Computed values

At the r2SCAN ΔSCF level, the aluminum–boron complex (Al_Mg–B_Mg) in rock-salt magnesium monoxide (charge +2, atom: B with 3 O at 1.41 Å and 3 Mg at 2.44 to 2.45 Å, part of the defect) (remark: such values missed their lab check, which had only other elements) shows a B 1s core-level binding energy shift relative to substitutional B on the Mg site in charge state +1 of 0.27 eV, an initial-state component of the B 1s XPS chemical shift, referenced to boron substituting for magnesium in the +1 charge state of 0.25 eV and a final-state component of the B 1s CLS (vs. B_Mg with q = +1) of 0.02 eV.